Simulation summary

| Crystal | Symmetry | System | Method | Result | measured |
|---|---|---|---|---|---|
| Mg4Mo2O9 | C2/c, monoclinic | - | r2SCAN+rVV10 | compression modulus 162 GPa | - |
| Sr(N3)Cl | P2_1/m, monoclinic | - | an estimate of Ce³⁺'s light (r2SCAN+U ΔSCF and a learned potential's force constants) | estimated Stokes shift of the Ce³⁺ emission 0.39 eV; estimated bandwidth of each component of the Ce³⁺ emission doublet at 300 K 249 meV | - |
| ZrAu | P4/mmm | - | r2SCAN+rVV10 | magnetization M 0.00 Bohr magnetons per atom | - |
| beta-white elemental phosphorus | - | - | r2SCAN | r2SCAN-calculated ε_inf 4.81 | - |
| CaCO3 (calcium carbonate) | P-1, triclinic | - | r2SCAN | theoretical density 2.77 g/cm^3; formation energy with respect to competing phases 7 meV/atom; E_coh 6.07 eV/atom | CaCO3 (R-3c): cohesive energy = 2850 kJ/mol, or 5.908 eV per atom (standard enthalpy of atomization); CaCO3 (calcite, R-3c): density = 2.71 g/cm³ (at STP) |
| HoGa | Pm-3m, cubic | (1 1 0) facet | r2SCAN | surface energy σ 1.04 J/m2 | - |
| Na2Ni3O5 | C2/m, monoclinic | (1 0 -2) facet | r2SCAN+U+rVV10 | surface energy σ 0.86 J/m2 | - |
| CaSi2B2O8 | P-1, triclinic | - | r2SCAN | ΔEf -2.82 eV/atom | - |
| Rh3B | Pnma | (031) surface | r2SCAN | surface energy σ 2.20 J/m2 | - |
| Mg2Al2Se3S2 | P-3m1, trigonal | - | G0W0 from r2SCAN (with r2SCAN's spin-orbit coupling added) | calculated minimum direct band gap (G0W0+SOC) 2.95 eV; calculated Eg,dir − Eg (G0W0+SOC) 0.00 eV | - |
| patronite VS4 | C2/c | (10-1) surface | the study of adsorption in HSE06 (starting from r2SCAN+rVV10's structures) | E_ads of CO (HSE06) -0.03 eV | - |
| Cu2CdIn2Se5 | Cm, monoclinic | - | r2SCAN | theoretical density 5.65 g/cm^3; formation energy with respect to competing phases 12 meV/atom; E_coh 3.22 eV/atom | - |